First-principles data

Task: estimate the r2SCAN result for In substituting for Zn in ZnO2 (space group Pa-3) (1 in 16).
Answer: total spin moment ms of the cell 1 μB and max. atomic spin moment ms 0.463 μB